DFT results

According to PET-OMAD-S (machine-learned potential), Pt2Pd2GeSi3 [Pm] has an enthalpy of formation of -0.64 eV per atom.

At the PBEsol0 level, rhombohedral barium titanate (shear strain of +4.5% between the [0001] and [11-20] directions) shows a theoretical bandgap energy of 4.41 eV. In experiments on BaTiO3 (P4mm), the band gap is 3.3 eV (n-type).

According to r2SCAN meta-GGA, TiSi2O6 [C2] has a theoretical bandgap energy of 4.79 eV.

According to GGA-PBEsol, K2HF [P4/mmm] ((110) plane strained biaxially by +1%) has a total (electronic + ionic) dielectric constant of 7.7.